crystal, space group, system, method, remark, result
diamond-cubic Ge, Fd-3m, "Mn_{Ge}, at the measured lattice, charge -1, spin 2, about Cs symmetry, nucleus: Ge with 4 Ge at 2.43 to 2.46 Å, 4.02 Å from the atom with the most spin, mean of 2 alike", r²SCAN on HSE06 geometries, the isotropic part lacks core polarization, isotropic hyperfine coupling A_iso of the ⁷³Ge nucleus -3.91 MHz; uniaxial part (A∥ − A_iso)/2 of the Ge-73 hyperfine tensor -0.16 MHz
clean wurtzite ZnO(10-10), -, "ordered monolayer of the alcohol C4H10O (R-OH → RO* + H*, R = butyl, H* on a surface anion), grafting density 2.98 molecules/nm², 1 per simulation cell", r²SCAN+rVV10 on rev-vdW-DF2 geometries, not checked against measurements, energy of reaction per attached molecule starting from the unfunctionalised substrate and the gas (negative if downhill) -1.77 eV
a-InGaZnO (In:Ga:Zn = 3:1:1), -, "O atom (neighbours Ga at 1.84 Å (which has 4 O), Ga at 1.85 Å (3 O), Zn at 1.94 Å (4 O); 5.02 Å from the defect) at an O vacancy holding one H (charge 0; as H on metal; the missing O was bonded to 2 In and 2 Zn; nearest metals Zn at 1.8 Å, In at 2.1 Å, Zn at 2.5 Å, In at 2.5 Å and Zn at 3.7 Å)", LAK on r²SCAN geometries, not checked against measurements; a learned potential made the glass; it may ionize in a larger cell; this form is never the stable one in HSE06, isotropic ¹⁷O hyperfine constant a_iso -93.0 MHz; smallest-magnitude principal component of the oxygen-17 hyperfine interaction -85.0 MHz; intermediate-magnitude principal component of the oxygen-17 hyperfine interaction -85.0 MHz; principal value of A(¹⁷O) with the largest magnitude -110 MHz
diamond cubic Si, Fd-3m, "Ag_{i}, net charge +1 e", r²SCAN + T-matrix, not checked against measurements, "first (lowest) phonon-scattering resonance frequency, from phase shifts, whether sharp or broad 2.0 THz"
BN, F-43m, "S_{i}, in the most stable geometry along its diffusion pathway", PBEsol, a rival form or path lies close; not checked against measurements, "lowest of the three principal elastic dipole components, charge +2, Fermi level pinned to the VBM (positive = lattice dilation) 38.0 eV; intermediate principal value of the force dipole tensor (elastic dipole, positive for dilation of the crystal) in the +2 charge state, EF at the valence band top 41.5 eV; largest elastic dipole eigenvalue at charge +2, Fermi energy at the valence-band maximum (positive if the lattice expands) 63.4 eV"
baddeleyite-type HfO2, -, "Sr_{Hf}–F_{O} complex, lowest formation energy configuration for each q", DD-r²SCAN, not checked against measurements, "lowest of the three principal elastic dipole components, charge -1, Fermi level pinned to the VBM (positive = lattice dilation) 12.8 eV; intermediate principal value of the force dipole tensor (elastic dipole, positive for dilation of the crystal) in the -1 charge state, EF at the valence band top 16.7 eV; largest elastic dipole eigenvalue at charge -1, Fermi energy at the valence-band maximum (positive if the lattice expands) 24.8 eV"
(111)-oriented bixbyite In2O3 with a bare surface, -, "surface In atom (bonded to 5 O, and to I of the adsorbate; 1.0 Å below the adsorbate-free surface's top heavy atom) beside reacted SiH2I2 (split into H2ISi (on O) and I (on In)), coverage 0.56 × 10¹⁴ cm⁻²", HSE06 ΔSCF on r²SCAN+rVV10 geometries, "its lab check passed, but had no case like this; other products may be lower", XPS chemical shift of In 3d5/2 from the substrate component 0.15 eV
H interstitial near the SiO2–Si(001) interface, -, "2.7 Å from interface 1 in a-SiO2, bonded to 1 O for q = +1 and to 1 Si for q = -1", HSE06, one site in one model; its depth differs with its charge; this method missed its lab check, "(+1/-1) charge transition level above the Si VBM 1.02 eV; trap depth below the Si conduction band, +1/-1 transition 0.11 eV; defect level (+1/-1) above EV of a-SiO2 4.66 eV; conduction band minimum of amorphous SiO2 minus the (+1/-1) charge transition level 2.81 eV"
amorphous Si3N4 substrate covered with NH2 at 4.3 per nm² and NH at 4.3 per nm², -, "etch step (*N)2(*NH)Si(NH2) + HF(g) + NH3(g) → (*N)2SiF(NH2)···*NH2 + NH3(g) (HF adding across the Si-N back bond (to *NH), with NH3 as the proton's relay), at the Si initially bonded to N at 1.71, 1.71, 1.81 and 1.85 Å, 1.16 nm² cell", rev-vdW-DF2//r²SCAN+rVV10, "not checked against measurements; its edge-sharing tetrahedra may be unusually reactive; one patch of a glass that a learned potential made; one site of one small amorphous model; other bonds change too; the surface is metastable, as it has a lower form", reaction energy from separated reactants to separated products -2.69 eV; adsorbed product complex energy with respect to the isolated reactants -3.33 eV; desorption energy E_des of the volatile product 0.64 eV
W(110) with one threefold-site O atom per two top-layer W atoms (2×1 periodicity), -, "surface W atom (bonded to H, 2 O and 10 W; 1.1 Å below the adsorbate-free surface's top heavy atom) beside the adsorbed product of the step N2H4 → NHNH2* + H* (N2H4 dissociates at a bond to H), coverage 0.88 × 10¹⁴ cm⁻²", RPBE ΔSCF on r²SCAN+rVV10 geometries, "its lab check passed, but had no case like this; the product may have lower forms", "EB(W 4f7/2) (EF = 0, calibrated to one experimental line) 31.78 eV; XPS chemical shift of W 4f7/2 from the substrate component 0.39 eV"
antiparallel bilayer CdI2 sliding from AbC AcB to AbC BaC stacking, -, "stacking listed bottom to top, anions in uppercase", rev-vdW-DF2, not checked against measurements; sensitive to the choice of valence shells, interlayer binding energy 12.87 meV/Å^2; E_barrier for interlayer sliding 17.44 meV per unit cell; interlayer slip barrier per unit interface area 1.118 meV/Å^2; peak shear stress between the layers 230 MPa
bare AlN(10-10), -, "ordered monolayer of the amine C10H6F17N (R-NH2 → RNH2*, R = 1H,1H,2H,2H-perfluorodecyl), 3.24 molecules per nm², 1 per cell", rev-vdW-DF2, "not checked against measurements; protons moved, so the layer isn't quite the equation's product", "energy of reaction per attached molecule starting from the unfunctionalised substrate and the gas (negative if downhill) -3.25 eV; areal reaction energy ΔE/A (uncoated surface and gas as reference, ΔE < 0 favorable) -10.5 eV/nm²"
α-cristobalite SiO2(101) surface with 4.9 single silanol groups per nm², -, "I atom (in HIOSb; bonded to Sb; accepting an H bond from O) of the adsorbed product of the step O-SbI2* + H2O → O-SbI(OH)* + HI (earlier: SbI3 binds at O-H and loses I as HI), coverage 0.61 × 10¹⁴ cm⁻²", PBEsol ΔSCF on r²SCAN+rVV10 geometries, "its lab check passed, but had no case like this; the product may have lower forms; less sure, as electrons probably drifted into a level that the hole pulls down", "EB(I 3d5/2) (adsorbate-free surface E_vac = 0, calibrated to one experimental line) 626.13 eV"
platinum silicide Pt2Si, I4/mmm, "freestanding 1.65 nm (101) film, [1-1-1] transport at 300 K, 15 atomic layers, two Pt-terminated surfaces with an as-cut outer Pt–Si interlayer distance of 0.82 Å", RPBE on rescaled r²SCAN geometries, not checked against measurements, ballistic-limit G/W 11.3 G₀/nm; area-normalized ballistic conductance 0.526 ×10¹⁵ S/m²; area-normalized ballistic conductance relative to bulk 0.670; conductivity relative to bulk at the same constant relaxation time 0.505
"Al2O3-covered, arsenic-terminated In0.5Ga0.5As(001)", -, "O vacancy with added F (charge +1; 0.9 Å into the amorphous Al2O3 from the interface; nearest its centre are F at 0.0 Å, Al at 1.8 Å and Al at 1.9 Å) in a stack", PBEsol on HSE06 geometries, atoms' shifts narrowly missed their lab check; one small model of the interface; the alloy is an ordered stand-in, "change in initial-state Al 2p binding energy caused by the defect at one atom 1.8 Å from its centre 1.13 eV; change in initial-state Al 2p binding energy caused by the defect at one atom 1.9 Å from its centre 1.07 eV; change in initial-state Al 2p binding energy caused by the defect at one atom 2.6 Å from its centre 0.52 eV; initial-state O 1s shift from the defect for the 3rd highest-valued of 3 atom sorts at 2.7 Å from the defect's centre, averaged over 2 atoms 0.42 eV; defect-induced O 1s core-level binding energy shift (initial-state approximation, single atom at 2.7 Å from the defect centre, 2nd highest in value of 3 groups there) 0.88 eV; change in O 1s binding energy on introducing the defect (initial-state model, single-atom value, highest among 3 kinds of site 2.7 Å from the defect centre) 0.98 eV"
one Zr atom on suspended single-layer 1H-MoTe2 containing one Mo vacancy, -, -, RPBE on r²SCAN+rVV10 geometries, the same calculation in r2SCAN+rVV10 missed its lab check, "Eb at the lowest-energy site, relative to the free atom (positive = bound) 10.13 eV; energy of the transition state for crossing the sheet, with the free atom as zero -3.78 eV; ΔE_min (ref. adatom on pristine sheet) -8.36 eV; energy change from an adatom on the pristine sheet to the transition state for crossing the sheet -2.01 eV"
amorphous In-Ga mixed oxide with a molar In-to-Ga ratio of 1:5, -, "Ga atom (bonded to 5 O; 2.42 Å from the defect) at interstitial H (charge -1; as a hydroxyl; nearest metals Ga at 2.2 Å, Ga at 2.4 Å, In at 2.7 Å, In at 3.0 Å and Ga at 3.2 Å)", LAK on r²SCAN geometries, "such values missed their lab check; a learned potential made the glass; metals trap two of the electrons, and in HSE06 such forms are almost never as stable as charge +1; includes a lasting rearrangement of the glass; the sign means little, as η is near 1", nuclear quadrupole coupling constant C_Q of ⁷¹Ga 20.1 MHz
"Cl adsorbed on clean Rh(111), coverage 5.4 nm⁻²", -, "removal of one surface atom as Rh(g), periodic surface cell, 0.75 nm² in area", RPBE//r²SCAN+rVV10, not checked against measurements; an upper bound; r2SCAN+rVV10's magnetism here may be an artefact, "removal energy of the most easily removed site found, with surface species providing any ligands 5.50 eV"
HfZrO4, Pc, "Ga on Hf's site next to N on O's site, polar orthorhombic phase, Hf and Zr in alternate (001) planes, charge +3, at a 3-fold site of O, C1 symmetry, local vibrational mode: the highest of 2 found about its light atoms", HSE06 at r²SCAN's lattice, "its lab check passed, but had no case like this; further local modes may be missing", harmonic frequency 1323 cm⁻¹
gaseous Ga(NH2)(NHtBu)2, -, name: amidobis(tert-butylamido)gallium, ωB97M-V//ωB97X-D3(BJ), -, nitrogen 2p content of the orbital vacated by vertical electron removal 83 %; carbon 2p content of the orbital vacated by vertical electron removal 10 %; RMS radius of the vertically ionized orbital 2.0 Å
reaction Si3H8* → SiH3SiH2* + SiH3* on Si-terminated IrSi(011) (axes b < a < c) precovered with 5.1 F per nm², -, slab area 1.57 × 10⁻¹⁴ cm² per cell, r²SCAN+rVV10//rev-vdW-DF2, not checked against measurements; an adsorbed state may be short-lived; it may split as it lands; a bond is so stretched that an adsorbate may be little more than its pieces, reaction energy at infinite separation of the adsorbed species -3.33 eV
"aqueous Si(OH)3-CH2Si(OH)3 + H3O⁺ acid hydrolysis reaction (Si–C cleavage, cluster model of SiC or SiCO)", -, "3 extra explicit H2O, [etchant] = 1 M, direct, adduct-free alternative to the lowest pathway found", LC-ωPBE-D3(BJ)/SMD//B3LYP-D4, "this method missed its lab check; probably too high, as the hydronium must stay beside the bond", Gibbs free energy of activation ΔG‡ at 25 °C for the greatest climb from the reactants or any previously reached minimum 166.3 kJ mol⁻¹
CuAu-type InGaAs2, -, "Pd_{Ga}, total magnetization (μB): 1 for q = 0, 0 for q = -1", r²SCAN + one-dimensional multiphonon theory with HSE06 coupling, "one charge would lose its carrier to a band; from an extrapolated curve; such values missed their lab check badly, and real capture can be far faster", "direct multiphonon hole capture cross-section at 300 K, charge state -1 1.5e-14 cm²"
a shorted capacitor of polar (Pca21) HfO2 (001) between N-ended HfN(111) electrodes, -, "8 cation planes thick, rock-salt HfN strained to fit the film, abrupt single-domain model, polarization counted from cubic fluorite", TASK on r²SCAN+rVV10 geometries, not checked against measurements; the electrode is strained by up to 5.8%; an electrode reconstructed, normal component of the electric field within the film (negative if directed against the polarisation) 1.4 MV/cm
"germanium dangling bond with two Ge neighbors and one O neighbor, near the interface between Ge(001) and Al2O3", -, "0.3 Å into the Ge from interface 2, the lower (001) face of Ge against Al2O3, total charge 0, reaction: Ge-H → H in one of that atom's back bonds", RPBE, one path at one site in one model; not checked against measurements, ΔE‡ (forward) 0.73 eV
Pd at the Cu Σ11 (332) symmetric tilt GB with [1-10] tilt axis (fcc), -, one impurity atom per 1.20 nm², PBEsol, the same calculation in r2SCAN missed its lab check, "segregation energy at the most stable site, relative to a substitutional site in bulk Cu (negative = favorable segregation) -0.24 eV"
adsorbed SiClN(CH3)2 on the silicon-terminated (210) surface of HfSi (indexed with b < c < a), -, -, rev-vdW-DF2, -, minimum adsorbate–surface N–Hf distance 2.35 Å; shortest bond between an Si atom of the adsorbate and an Si atom of the surface 2.45 Å; minimum adsorbate–surface Si–Hf distance 2.63 Å; length of the C–N bond in the adsorbed state 1.49 Å; length of the N–Si bond in the adsorbed state 1.85 Å; length of the Si–Cl bond in the adsorbed state 2.12 Å
short-circuited W(110)/HfO2(001)/W(110) capacitor with a polar Pca2_1 film, -, "8 cation planes thick, bcc W strained to fit the film, abrupt single-domain model, polarization counted from cubic fluorite, with 1/2 O added for each outermost cation at its top interface", PBEsol on r²SCAN+rVV10 geometries, "not checked against measurements; such voltages were far off in lab checks, mostly with the wrong sign", built-in potential at zero displacement field (top minus bottom electron barrier) -0.01 V
a bilayer of GaSe-type GaInS2 (S-Ga-In-S from the bottom) in AbbA CaaC stacking, -, "sites lettered from the bottom, anions in capitals", HSE06-D3(BJ) on r²SCAN+rVV10 geometries, not checked against measurements, electrostatic potential difference (vacuum above minus vacuum below) -836.7 mV
"otherwise bare NiSi(010) slab (Pnma, with b the smallest lattice parameter) carrying 28.3 O adatoms per nm²", -, "periodic surface cell, 1.13 nm² in area", rev-vdW-DF2//r²SCAN+rVV10, "a rebuilt layer, which a real surface needn't reach; r2SCAN+rVV10's magnetism here may be an artefact; the starting surface has a lower form", work function Φ 4.80 eV; ΔWF vs. unmodified surface -0.07 eV
fluorine interstitial (F_i) in a-In-Ga-Zn-O with In:Ga:Zn = 3:2:1, -, "q = -1, F bonded as fluoride to Zn at 2.06 Å, Zn at 2.16 Å and In at 2.58 Å", r²SCAN, a learned potential made the glass, wavenumber of the highest harmonic normal mode of the defect in a frozen host 348 cm⁻¹; Bader charge on that F atom -0.82 e
single Fe atom adsorbed on Mg(0001), -, -, r²SCAN+rVV10, -, "nearest-neighbor Mg distance at the saddle point of the minimum-barrier hop 2.63 Å; height above the topmost atom of the clean surface at the saddle point of the lowest-barrier hop 1.71 Å; abs(μ_spin) on the adatom (Hirshfeld, easiest-hop saddle) 3.23 μB"